Compound & Space group & Functional & Average bond length from Zr to its 2 closest atoms [Å] & Average bond length from Hf to its 2 closest atoms [Å] \\
\hline
Hf5ZrO2 & C2, monoclinic & DFT (r2SCAN) & 2.278 & 2.237 \\